[DD-PBE0 on HSE06 geometries] baddeleyite-type hafnium oxide, In-vacancy pair (In_{Hf}–Va_{O}), q = +2, S = 1/2, 3-fold coordinated O site with a mean Hf–O distance of 2.08 Å, approximate C1 symmetry: sum of Hf atomic spin populations = -0.03 electrons, sum of In atomic spin populations = 0.00 electrons, sum of O atomic spin populations = 1.03 electrons
[DD-PBE0 on HSE06 geometries] HZO (Pc), vacancy-vacancy pair (Va_{O}–Va_{Zr}), polar orthorhombic phase, alternating Hf/Zr (001) layers, charge state -3, S = 1/2, O site coordinated by 1 Hf and 2 Zr (average distance 2.11 Å), approximately C1 symmetry: sum of Hf atomic spin populations = 0.33 electrons, sum of O atomic spin populations = 0.36 electrons, sum of Zr atomic spin populations = 0.31 electrons
[hybrid DFT (HSE06)] hafnium silicate (I4₁/amd), Si-on-Hf antisite defect, charge state +1, total spin 1/2, approximate point group C1 (remark: a lower, rearranged state exists): sum of Hf atomic spin populations = -0.01 electrons, sum of O atomic spin populations = 1.03 electrons, sum of Si atomic spin populations = -0.02 electrons